DFT results

* In₂ScSr (P4/mmm, no. 123): r²SCAN ε″ (interband, 0.5 eV) 31, ε″ (interband, 0.75 eV) 17, ε″ (interband, 1 eV) 20, ε″ (interband, 1.25 eV) 25, ε″ (interband, 1.5 eV) 23, ε″ (interband, 2 eV) 22